Relaxed structures from a DFT study of these cases:
- Au on Si's site with added H near the interface of Si4O5N2 on Si(001)
- Au on Si's site near the interface of Si4O5N2 on Si(001)

They can include metastable forms and reference structures, such as a clean host or a free molecule. Learned potentials proposed many of the starting structures, and made any amorphous part.

A periodic cell (AuH7N22O54Si153, charge -1, net moment 1 μB), relaxed in HSE06:
237
Lattice="11.5491 0 0 0 11.5491 0 -0.5436 -0.5228 28.8671" pbc="T T T"
O 10.909 7.289 0.163
O 3.288 11.324 0.333
O 0.381 11.359 0.321
Si 10.29 11.423 0.521
Si 9.295 3.835 0.574
O 5.13 6.035 0.605
Si 4.928 11.251 0.63
Si 2.191 3.569 0.663
Si 4.558 7.545 0.672
Si 5.176 3.294 0.834
Si 9.468 7.451 1.003
Si 2.26 7.595 1.039
Si 1.834 11.358 1.133
Si 9.555 1.792 1.829
O 5.542 8.081 1.851
Si 5.453 5.247 2.046
Si 1.786 5.53 2.038
Si 9.544 9.582 1.972
Si 5.467 1.461 2.135
Si 1.831 1.836 2.239
Si 9.37 5.519 2.226
Si 5.518 9.67 2.298
Si 1.803 9.433 2.394
Si 7.566 1.726 3.263
Si 11.346 1.868 3.421
Si 7.376 5.613 3.413
Si 11.391 5.565 3.433
Si 7.603 9.66 3.395
Si 3.636 5.569 3.518
Si 11.324 9.464 3.529
Si 3.687 1.73 3.64
Si 3.675 9.575 3.751
Si 7.471 3.658 4.724
Si 7.481 7.616 4.705
Si 7.566 -0.056 4.821
Si 11.339 7.503 4.819
Si 11.348 11.46 4.793
Si 3.684 3.693 4.921
Si 11.362 3.713 4.865
Si 3.682 7.521 4.883
Si 3.626 -0.092 5.063
Si 9.383 3.714 6.145
Si 9.386 7.541 6.136
Si 5.644 -0.112 6.228
Si 9.457 -0.09 6.196
Si 1.73 3.694 6.24
Si 5.628 3.684 6.217
Si 1.718 7.542 6.193
Si 5.626 7.565 6.189
Si 1.65 -0.103 6.263
Si 9.388 5.633 7.53
Si 1.69 9.484 7.539
Si 9.42 9.489 7.504
Si 1.704 1.796 7.618
Si 5.608 1.783 7.596
Si 9.421 1.822 7.558
Si 1.726 5.637 7.583
Si 5.628 5.636 7.555
Si 5.6 9.492 7.556
Si 3.663 1.77 8.924
Si 7.515 1.777 8.948
Si 11.325 1.814 8.938
Si 11.321 5.636 8.91
Si 3.68 5.652 8.922
Si 3.631 9.509 8.874
Si 7.52 9.5 8.912
Si 11.329 9.497 8.894
Si 7.513 5.644 8.951
Si 11.336 7.585 10.247
Si 3.641 -0.149 10.282
Si 7.495 -0.145 10.317
Si 11.324 -0.125 10.268
Si -0.188 3.716 10.298
Si 3.671 3.696 10.266
Si 7.504 3.701 10.283
Si 3.641 7.613 10.263
Si 7.5 7.594 10.285
Si 1.7 -0.129 11.619
Si 1.762 3.691 11.649
Si 5.582 3.714 11.642
Si 9.424 3.657 11.621
Si 1.698 7.59 11.62
Si 9.436 7.618 11.623
Si 5.561 7.712 11.629
Si 5.548 -0.165 11.667
Si 9.429 -0.156 11.672
Si 9.469 5.628 12.846
Si 5.517 5.734 12.854
Si 1.738 1.763 13.043
Si 5.556 1.768 13.004
Si 9.435 1.759 13.043
Si 1.75 5.636 12.967
Si 1.726 9.523 12.967
Si 9.394 9.497 13.08
Si 5.522 9.562 13.163
Si 7.501 5.783 14.046
Si -0.218 5.45 14.251
Si 3.687 5.728 14.335
Si -0.177 9.421 14.327
Si -0.191 1.702 14.428
Si 7.476 1.719 14.371
Si 3.672 1.817 14.426
Au 3.565 9.364 14.542
Si 7.502 9.626 14.492
Si 7.336 3.851 15.276
Si -0.086 7.378 15.523
H 2.267 9.098 15.474
Si 7.529 7.551 15.595
Si 3.604 3.822 15.729
Si -0.17 -0.257 15.781
Si 3.761 -0.061 15.829
Si -0.266 3.605 15.818
Si 7.62 -0.024 16.045
Si 3.788 7.44 16.015
Si 9.073 3.862 16.744
Si 5.633 4.417 16.789
Si 9.508 7.083 16.759
Si 1.756 0.209 17.003
H 1.643 1.706 17.027
Si 5.822 6.749 16.985
Si 1.711 6.828 16.957
Si 1.691 4.348 17.065
Si 5.582 -0.029 17.313
N 9.309 5.429 17.413
Si 9.695 -0.046 17.453
O 8.312 2.765 17.784
O 5.369 10.123 18.216
O 6.035 3.925 18.342
O 1.368 7.792 18.259
N 9.769 7.635 18.406
O 9.479 10.233 18.448
O 10.253 1.102 18.529
N 5.673 1.333 18.458
O 6.328 6.925 18.538
Si 6.914 2.59 18.611
O 1.983 3.685 18.552
Si 9.714 6.014 18.944
Si 1.853 -0.053 19.342
Si 9.397 8.94 19.409
O 11.141 5.457 19.476
Si 4.433 9.943 19.547
N 3.565 -0.103 19.623
O 3.422 8.668 19.565
Si 1.818 8.364 19.69
Si 4.55 1.315 19.799
Si 7.17 7.06 19.905
Si 10.877 1.308 20.027
N 1.052 1.48 19.956
Si 1.926 3.029 20.03
N 7.816 8.669 20.021
N 1.2 9.986 20.045
O 7.418 2.316 20.119
N 8.514 5.93 20.14
N 3.486 2.516 20.58
O 1.375 7.103 20.708
O 10.389 9.024 20.747
O 7.56 -0.306 20.838
Si 0.46 5.706 20.824
O 5.417 9.701 20.81
O 10.62 -0.017 20.908
O 10.155 2.476 20.902
O 1.333 4.294 20.974
H 6.18 6.847 20.964
Si 7.017 9.738 21.071
Si 7.05 1.185 21.24
Si -0.085 10.187 21.167
N 5.372 1.162 21.354
Si 9.034 5.642 21.739
N 10.764 5.874 22.044
H 2.912 0.508 22.097
Si 3.881 1.605 22.074
O 8.655 4.15 22.228
Si 9.261 2.659 22.262
O 7.995 1.657 22.464
O 8.104 6.674 22.58
O 7.307 9.25 22.605
O 0.549 10.364 22.666
Si 7.224 7.801 23.318
O 5.637 7.415 23.378
O 3.948 2.043 23.648
O 10.172 2.428 23.57
H 1.292 4.778 23.723
Si 10.959 6.165 23.729
O 10.79 7.747 24.089
Si 1.008 10.884 24.155
N 0.855 5.463 24.323
O 3.228 8.074 24.348
O 2.507 -0.058 24.373
H 7.079 4.377 24.351
O 9.648 5.538 24.47
O 0.046 0.536 24.629
Si 4.71 7.505 24.699
Si 3.58 1.043 24.914
Si 10.485 1.656 24.947
N 7.821 7.748 24.925
N 0.881 9.478 25.123
N 7.114 4.951 25.18
Si 8.383 6.093 25.319
O 4.905 0.264 25.426
O 4.611 6.024 25.386
Si 10.908 8.753 25.357
Si 2.195 8.491 25.548
O 9.785 9.904 25.469
O 9.211 0.911 25.613
N 5.37 8.618 25.832
O 11.002 2.767 25.989
Si 1.343 5.545 25.973
Si 7.051 8.832 26.04
N 7.264 10.554 26.038
O 3.042 1.959 26.134
Si 5.742 5.144 26.18
O 1.81 7.07 26.227
Si 8.894 11.013 26.265
O 2.473 4.469 26.397
Si 5.916 -0.085 26.662
O 10.898 7.909 26.73
O 2.954 9.37 26.657
N 5.097 3.677 26.805
N 8.871 6.169 26.942
Si 3.402 3.292 27.019
N -0.004 5.248 27.009
Si 4.445 9.098 27.183
O 6.461 1.296 27.311
Si -0.406 3.609 27.352
O 6.302 6.028 27.43
Si 10.459 6.51 27.429
O 7.446 8.382 27.554
Si 6.064 2.75 27.942
Si 7.631 6.801 27.949
N 5.084 10.537 27.888
O 9.211 11.018 27.857
O 0.707 2.842 28.22
O 4.361 7.895 28.238
O 9.87 3.588 28.312
O 7.42 3.424 28.498
H 1.204 7.305 28.547
N 3.179 2.997 28.73

A periodic cell (AuH7N22O54Si153, charge -2), relaxed in HSE06:
237
Lattice="11.5491 0 0 0 11.5491 0 -0.5436 -0.5228 28.8671" pbc="T T T"
O 10.914 7.29 0.16
O 3.296 11.325 0.325
O 0.39 11.36 0.315
Si 10.298 11.422 0.519
Si 9.302 3.835 0.579
O 5.136 6.037 0.602
Si 4.936 11.253 0.626
Si 2.2 3.569 0.659
Si 4.567 7.548 0.67
Si 5.187 3.295 0.833
Si 9.474 7.454 1.003
Si 2.271 7.601 1.037
Si 1.843 11.361 1.129
Si 9.563 1.792 1.829
O 5.554 8.086 1.844
Si 5.461 5.25 2.045
Si 1.797 5.534 2.03
Si 9.553 9.584 1.974
Si 5.476 1.463 2.132
Si 1.842 1.838 2.235
Si 9.375 5.521 2.227
Si 5.527 9.674 2.296
Si 1.815 9.438 2.395
Si 7.574 1.73 3.264
Si 11.359 1.871 3.418
Si 7.383 5.618 3.414
Si 11.404 5.572 3.426
Si 7.611 9.665 3.396
Si 3.645 5.574 3.516
Si 11.336 9.469 3.53
Si 3.696 1.734 3.638
Si 3.686 9.58 3.752
Si 7.481 3.663 4.725
Si 7.49 7.621 4.706
Si 11.361 -0.083 4.794
Si 7.576 -0.05 4.824
Si 11.352 7.508 4.818
Si 3.695 3.698 4.92
Si 11.382 3.722 4.856
Si 3.693 7.526 4.885
Si 3.638 -0.086 5.064
Si 9.406 3.728 6.129
Si 9.399 7.548 6.133
Si 5.654 -0.104 6.234
Si 9.471 -0.079 6.195
Si 1.744 3.702 6.242
Si 5.637 3.69 6.22
Si 1.73 7.548 6.197
Si 5.637 7.571 6.194
Si 1.663 -0.096 6.267
Si 9.448 1.845 7.543
Si 9.405 5.637 7.523
Si 1.704 9.49 7.546
Si 9.436 9.498 7.5
Si 1.72 1.805 7.622
Si 5.62 1.792 7.603
Si 1.742 5.644 7.589
Si 5.639 5.641 7.563
Si 5.611 9.499 7.56
Si 3.674 1.773 8.938
Si 7.548 1.807 8.928
Si 11.341 1.823 8.94
Si 7.532 5.646 8.946
Si 11.332 5.647 8.909
Si 3.692 5.67 8.938
Si 3.645 9.515 8.885
Si 7.539 9.511 8.908
Si 11.34 9.503 8.898
Si 3.654 -0.148 10.299
Si 7.537 -0.111 10.282
Si 11.349 -0.118 10.271
Si -0.181 3.728 10.298
Si 3.68 3.706 10.274
Si 7.512 3.711 10.295
Si -0.192 7.591 10.253
Si 3.654 7.63 10.29
Si 7.514 7.595 10.27
Si 1.709 -0.164 11.645
Si 5.607 -0.14 11.622
Si 9.437 3.659 11.634
Si 1.702 7.63 11.65
Si 9.446 7.613 11.613
Si 5.597 7.747 11.629
Si 9.449 -0.16 11.666
Si 1.765 3.719 11.651
Si 5.585 3.74 11.661
Si 9.48 5.633 12.857
Si 5.516 5.774 12.866
Si 1.723 1.768 13.008
Si 5.57 1.764 12.993
Si 1.773 5.665 12.976
Si 9.448 1.746 13.051
Si 1.757 9.526 13.058
Si 9.423 9.486 13.068
Si 5.62 9.623 13.11
Si 7.506 5.784 14.053
Si -0.2 5.472 14.258
Si -0.186 9.414 14.323
Si -0.17 1.711 14.435
Si 7.481 1.716 14.371
Si 3.65 1.899 14.363
Si 3.694 5.834 14.364
Au 3.687 9.261 14.392
Si 7.543 9.61 14.462
Si 7.339 3.846 15.282
Si -0.089 7.394 15.549
Si 3.607 3.889 15.649
Si 7.496 7.549 15.606
Si -0.219 -0.261 15.765
Si -0.262 3.612 15.813
Si 7.604 -0.052 16.018
Si 3.741 7.567 16.031
Si 3.594 0.604 16.302
Si 9.076 3.857 16.749
Si 5.623 4.404 16.778
Si 9.49 7.081 16.752
Si 1.702 4.346 17.026
Si 5.753 6.744 16.98
Si 1.72 6.816 16.968
H 1.992 9.556 17.001
Si 1.716 11.011 17.013
Si 5.599 -0.047 17.334
H 3.374 1.757 17.263
Si 9.661 -0.057 17.444
N 9.312 5.424 17.413
O 8.329 2.779 17.819
O 5.357 10.08 18.186
O 6.005 3.871 18.329
O 1.341 7.639 18.358
N 9.768 7.626 18.408
O 9.475 10.223 18.45
O 10.224 1.089 18.521
N 5.778 1.257 18.533
O 1.98 3.647 18.507
O 6.322 6.895 18.532
Si 6.934 2.581 18.641
Si 9.721 6.007 18.94
Si 1.841 -0.115 19.321
Si 9.393 8.928 19.406
O 11.14 5.445 19.486
Si 4.427 9.904 19.522
N 3.564 -0.136 19.599
O 3.425 8.623 19.569
Si 1.825 8.3 19.733
Si 4.566 1.273 19.792
N 1.058 1.44 19.89
Si 7.167 7.044 19.888
Si 10.882 1.281 20.001
Si 1.935 2.991 19.981
N 7.809 8.656 20.011
N 8.518 5.919 20.14
N 1.219 9.925 20.101
O 7.422 2.356 20.17
N 3.491 2.484 20.555
O 7.559 -0.314 20.837
Si 0.469 5.666 20.83
O 1.395 7.057 20.789
O 10.37 9.008 20.759
O 5.414 9.689 20.791
O 10.639 -0.039 20.89
O 10.175 2.446 20.9
O 1.334 4.244 20.946
H 6.191 6.834 20.963
Si 7.013 9.728 21.055
Si 7.048 1.179 21.244
Si -0.087 10.157 21.178
N 5.369 1.136 21.369
Si 9.037 5.618 21.733
N 10.768 5.838 22.05
H 2.896 0.5 22.089
Si 3.873 1.593 22.058
O 8.663 4.125 22.227
Si 9.27 2.632 22.251
O 8.008 1.627 22.473
O 8.112 6.646 22.591
O 7.303 9.233 22.591
O 0.515 10.362 22.691
Si 7.228 7.785 23.305
O 5.64 7.399 23.376
O 3.932 2.038 23.635
O 10.184 2.41 23.564
H 1.307 4.775 23.726
Si 10.963 6.148 23.726
O 10.797 7.733 24.084
Si 1.005 10.878 24.165
N 0.861 5.453 24.326
O 3.231 8.067 24.348
O 2.509 -0.071 24.376
H 7.086 4.372 24.35
O 9.659 5.527 24.483
O 0.06 0.536 24.662
Si 4.714 7.498 24.695
Si 3.581 1.039 24.904
Si 10.488 1.652 24.948
N 7.825 7.742 24.917
N 0.884 9.469 25.13
N 7.119 4.946 25.179
Si 8.388 6.089 25.316
O 4.911 0.265 25.416
O 4.615 6.02 25.389
Si 10.911 8.743 25.35
Si 2.2 8.485 25.549
O 9.789 9.896 25.463
O 9.213 0.904 25.612
N 5.375 8.615 25.825
O 10.99 2.771 25.99
Si 1.349 5.539 25.974
Si 7.056 8.827 26.03
N 7.269 10.55 26.032
O 3.049 1.954 26.129
Si 5.748 5.14 26.179
O 1.818 7.064 26.23
Si 8.9 11.006 26.261
O 2.48 4.464 26.396
Si 5.921 -0.086 26.653
O 10.9 7.902 26.725
O 2.961 9.366 26.655
N 5.105 3.672 26.802
N 8.874 6.166 26.941
Si 3.41 3.286 27.016
N 0.003 5.246 27.012
Si 4.453 9.096 27.179
O 6.466 1.292 27.305
Si -0.401 3.608 27.355
O 6.309 6.025 27.429
Si 10.463 6.505 27.428
O 7.451 8.379 27.545
Si 6.073 2.746 27.94
Si 7.636 6.801 27.947
N 5.09 10.536 27.881
O 9.218 11.009 27.852
O 0.719 2.838 28.212
O 4.373 7.892 28.232
O 9.884 3.592 28.325
O 7.434 3.417 28.489
H 1.212 7.313 28.546
N 3.189 2.994 28.726

A periodic cell (AuH7N22O54Si153, charge -2), relaxed in HSE06:
237
Lattice="11.5491 0 0 0 11.5491 0 -0.5436 -0.5228 28.8671" pbc="T T T"
O 10.913 7.279 0.155
O 0.387 11.348 0.316
O 3.293 11.313 0.33
Si 10.295 11.415 0.521
Si 9.301 3.826 0.57
O 5.137 6.027 0.603
Si 4.933 11.244 0.631
Si 2.195 3.564 0.667
Si 4.564 7.536 0.669
Si 5.18 3.288 0.834
Si 9.474 7.443 0.999
Si 2.268 7.583 1.041
Si 1.839 11.349 1.132
Si 9.562 1.783 1.828
O 5.554 8.074 1.841
Si 5.46 5.24 2.047
Si 1.794 5.521 2.044
Si 9.551 9.572 1.972
Si 5.473 1.454 2.132
Si 1.838 1.826 2.239
Si 9.377 5.509 2.223
Si 5.526 9.661 2.298
Si 1.811 9.423 2.394
Si 7.572 1.713 3.262
Si 11.354 1.855 3.423
Si 7.385 5.601 3.414
Si 11.396 5.553 3.437
Si 7.61 9.648 3.396
Si 3.646 5.558 3.522
Si 11.332 9.451 3.529
Si 3.694 1.718 3.641
Si 3.683 9.562 3.751
Si 7.479 3.644 4.725
Si 7.49 7.604 4.708
Si 7.575 -0.069 4.823
Si 11.348 7.492 4.823
Si 11.357 11.445 4.796
Si 3.693 3.68 4.925
Si 11.369 3.699 4.868
Si 3.692 7.51 4.888
Si 3.636 11.444 5.064
Si 9.39 3.696 6.148
Si 9.395 7.528 6.141
Si 9.466 -0.107 6.199
Si 1.739 3.679 6.244
Si 5.638 3.668 6.222
Si 1.727 7.529 6.198
Si 5.635 7.552 6.195
Si 5.653 11.422 6.233
Si 1.661 11.43 6.267
Si 9.397 5.615 7.529
Si 1.703 9.469 7.548
Si 9.431 9.475 7.513
Si 1.714 1.78 7.622
Si 5.617 1.766 7.602
Si 9.431 1.802 7.563
Si 1.737 5.622 7.587
Si 5.639 5.62 7.56
Si 5.609 9.477 7.564
Si 3.672 1.748 8.931
Si 11.337 1.79 8.944
Si 3.691 5.636 8.927
Si 11.328 5.618 8.909
Si 3.643 9.492 8.887
Si 7.53 9.485 8.923
Si 11.342 9.48 8.904
Si 7.527 1.754 8.953
Si 7.526 5.631 8.955
Si 3.65 -0.167 10.299
Si 7.501 -0.163 10.333
Si 11.349 -0.144 10.284
Si -0.177 3.696 10.296
Si 3.681 3.677 10.268
Si 7.517 3.682 10.28
Si 3.653 7.592 10.275
Si 7.508 7.577 10.297
Si 11.349 7.562 10.25
Si 9.436 3.642 11.62
Si 1.769 3.662 11.65
Si 5.597 3.691 11.638
Si 1.704 7.571 11.627
Si 9.451 7.608 11.63
Si 5.573 7.7 11.646
Si 1.719 -0.18 11.655
Si 5.554 -0.194 11.693
Si 9.446 -0.174 11.676
Si 9.479 5.614 12.847
Si 5.524 5.707 12.851
Si 9.448 1.745 13.044
Si 5.557 1.756 13.012
Si 1.765 5.608 12.962
Si 1.804 9.465 13.007
Si 1.76 1.741 13.053
Si 9.424 9.486 13.096
Si 5.501 9.532 13.196
Si 7.508 5.766 14.045
Si -0.206 5.441 14.248
Si 3.699 5.685 14.336
Si -0.132 9.414 14.328
Si -0.177 1.696 14.429
Si 7.487 1.707 14.366
Si 3.685 1.849 14.451
Si 7.51 9.619 14.486
Au 3.598 9.47 14.634
Si 7.346 3.835 15.281
Si -0.072 7.372 15.519
Si 7.531 7.543 15.588
Si 3.615 3.82 15.728
H 2.374 9.366 15.676
Si -0.137 -0.259 15.789
Si 3.768 0.003 15.829
Si -0.25 3.602 15.82
Si 3.787 7.432 15.899
Si 7.616 -0.026 16.046
Si 9.085 3.855 16.744
Si 9.515 7.08 16.739
Si 5.643 4.418 16.79
Si 1.748 6.828 16.921
Si 1.774 0.303 17.001
Si 5.796 6.751 16.952
H 1.52 1.777 17.094
Si 1.707 4.361 17.061
Si 5.563 0.018 17.306
Si 9.706 -0.04 17.441
N 9.315 5.428 17.404
O 8.328 2.777 17.808
O 1.409 7.795 18.232
O 5.37 10.162 18.218
O 6.053 3.946 18.353
N 9.773 7.638 18.394
O 9.49 10.242 18.445
O 10.262 1.103 18.532
N 5.695 1.353 18.492
O 6.312 6.949 18.515
Si 6.926 2.611 18.63
O 1.993 3.713 18.564
Si 9.714 6.019 18.93
Si 1.861 -0.028 19.325
Si 9.403 8.945 19.394
O 11.135 5.459 19.474
Si 4.439 9.966 19.543
N 3.568 -0.083 19.644
O 3.434 8.688 19.573
Si 1.83 8.377 19.662
Si 4.56 1.332 19.81
Si 7.162 7.075 19.874
Si 10.886 1.316 20.025
N 1.058 1.5 19.972
Si 1.932 3.048 20.034
N 7.821 8.68 20.009
N 1.203 9.998 20.02
O 7.426 2.345 20.146
N 8.509 5.942 20.127
N 3.492 2.536 20.595
O 1.37 7.121 20.69
O 10.393 9.03 20.738
O 7.567 -0.292 20.847
Si 0.463 5.722 20.811
O 5.424 9.717 20.808
O 10.633 -0.007 20.915
O 10.159 2.48 20.905
H 6.184 6.863 20.947
O 1.338 4.315 20.982
Si 7.024 9.749 21.059
Si -0.075 10.191 21.146
Si 7.052 1.199 21.248
N 5.376 1.176 21.375
Si 9.033 5.651 21.72
N 10.763 5.886 22.034
H 2.909 0.526 22.108
Si 3.881 1.62 22.079
O 8.662 4.16 22.224
Si 9.263 2.666 22.258
O 7.999 1.665 22.478
O 8.106 6.671 22.581
O 7.313 9.253 22.596
O 0.564 10.353 22.652
Si 7.226 7.805 23.305
O 5.639 7.417 23.373
O 10.172 2.439 23.573
O 3.944 2.053 23.659
H 1.318 4.812 23.696
Si 10.958 6.166 23.717
O 10.787 7.747 24.085
Si 1.011 10.878 24.139
H 7.08 4.381 24.341
N 0.854 5.462 24.314
O 3.23 8.071 24.345
O 2.507 -0.061 24.376
O 9.655 5.538 24.471
O 0.042 0.527 24.611
Si 4.714 7.503 24.693
Si 3.58 1.042 24.914
Si 10.489 1.652 24.937
N 7.821 7.748 24.918
N 0.883 9.475 25.117
N 7.117 4.949 25.174
Si 8.384 6.094 25.309
O 4.904 0.26 25.426
O 4.615 6.022 25.381
Si 10.911 8.751 25.352
Si 2.196 8.487 25.543
O 9.787 9.901 25.47
O 9.216 0.908 25.612
N 5.372 8.615 25.829
O 11.017 2.752 25.988
Si 1.344 5.54 25.963
Si 7.053 8.829 26.034
N 7.267 10.552 26.037
O 3.043 1.951 26.141
Si 5.745 5.14 26.174
O 1.814 7.064 26.222
Si 8.897 11.011 26.263
O 2.475 4.464 26.39
Si 5.917 -0.089 26.66
O 10.903 7.904 26.724
O 2.955 9.364 26.654
N 5.099 3.674 26.802
N 8.873 6.169 26.934
Si 3.404 3.289 27.018
N -0.004 5.241 26.999
Si 4.446 9.092 27.181
O 6.461 1.291 27.309
Si -0.402 3.602 27.347
O 6.306 6.024 27.426
Si 10.462 6.504 27.421
O 7.448 8.378 27.549
Si 6.065 2.746 27.941
Si 7.635 6.797 27.944
N 5.087 10.53 27.886
O 9.215 11.014 27.855
O 0.71 2.842 28.223
O 4.361 7.885 28.232
O 9.87 3.579 28.3
O 7.423 3.417 28.496
H 1.211 7.286 28.548
N 3.182 2.996 28.73
